## BiLi4Nb2O12Ta (R3, rhombohedral), [0001] axis strained uniaxially by -3%
SevenNet-l3i5 (machine-learned potential) results
E(ε) − E(0): 5.164 meV atom⁻¹
uniaxial stress σ (positive in tension): -4.816 GPa

## Ga4In4SSe7 (P3m1, trigonal)
r2SCAN+D3(BJ) results
theoretical direct gap E_g,dir: 0.953 eV

## Mn2InB2 (Cmmm), +3.6% shear strain between [001] and [100]
LDA results
theoretical E_gap: 0.00 eV

## Al3O8ScZn2 (Cm, monoclinic), in the Zn2GaAl3O8 lattice
LDA results
remark: doubtful
m_h* (harmonic average over directions): 1.602 m_0

## AlInO3 (R3c, rhombohedral)
PBEsol results
lattice parameter a: 5.150 Å
unit-cell edge length c: 13.34 Å
volumetric mass density: 6.172 g/cc
⟨d_NN⟩: 1.935 Å
shortest O–neighbor distance in the first coordination shell: 1.893 Å
longest O–X distance (X = first-shell neighbor): 2.285 Å

## Cu7O4Tl (C2/m, monoclinic)
HSE06 results
theoretical direct gap E_g,dir: 1.581 eV

## As3BiSe2Te4 (Imm2, orthorhombic)
revPBE results
DOS within ~0.2 eV of E_F: 0.505 states/eV per atom

## HfS8TiZr2 (I-42m, tetragonal)
MACE-MPA-0 (machine-learned potential) results
volume per atom: 20.6 Å³/atom

## SrHfSb2S2 (P4mm)
PBE results
remark: without LO-TO splitting
highest Γ-point phonon frequency: 275 cm⁻¹

## Pb3S2Se3Sn2 (R3m, rhombohedral), (001) biaxial strain, ε = +1.5%
PBE results
theoretical E_gap: 0.17 eV

## OZn (P42/mnm, tetragonal), (001) biaxial strain, ε = +0.5%
PW91 results
E(ε) − E(0): 0.131 meV atom⁻¹
mean in-plane stress σ_∥ (positive = tensile): 0.371 GPa

## AgAu2In2 (P3m1, trigonal)
r2SCAN+rVV10 results
theoretical E_gap: 0.00 eV

## AlGaIn2Se6 (R3, rhombohedral)
PBEsol results
volume per atom: 23.1 Å³/atom

## AlAs4Ga3 (Pm, monoclinic)
SCAN results
m_h* (harmonic average over directions): 0.122 m_0

## GeSnO2 (P4/nmm), at 4 GPa
rev-vdW-DF2 results
volume per atom: 14.7 Å³/atom

## O2Si (C2/c, monoclinic), (001) biaxial strain, ε = -2.25%
Vashishta (force field) results
E(ε) − E(0): 3.145 meV atom⁻¹
mean in-plane stress σ_∥ (positive = tensile): -1.615 GPa